- m-hafnium dioxide, Ca_Hf–H_i center, total magnetic moment 1 μB for q = +2 and 0 μB for q = +1: DD-r²SCAN (remark: the same atoms are lower as another defect; the host also self-traps holes; such values missed their lab check) vertical valence-band-to-defect transition energy, initial charge +2 2.12 eV
- c-elemental silicon, Zn_Si–O_i center, total magnetic moment 1 μB for q = -1 and 0 μB for q = -2: HISS (remark: the pair isn't bound at some charges; such values missed their lab check) Franck-Condon photoionization energy for electron release from charge -2 0.61 eV, vertical optical emission energy, defect to valence band, charge -2 before capture 0.81 eV
- anatase titanium(IV) oxide [I41/amd, tetragonal], point defect Cu_Ti, total magnetic moment 4 μB for q = +1 and 3 μB for q = 0: HISS (remark: the same atoms are lower as another defect; the host also self-traps holes; such values missed their lab check) vertical valence-band-to-defect transition energy, initial charge +1 2.55 eV
- alpha-quartz silicon(IV) oxide, F_O–V_O center, total magnetization (μB): 0 for q = +3, 1 for q = +2, metastable minimum for q = +2: hybrid DFT (HSE06) (remark: one charge is never the lowest (negative U); the pair isn't bound at some charges; an unsure charge correction; such energies were too low in their lab check) Franck-Condon photoionization energy for electron release from charge +2 6.87 eV, vertical optical emission energy, defect to valence band, charge +2 before capture 0.95 eV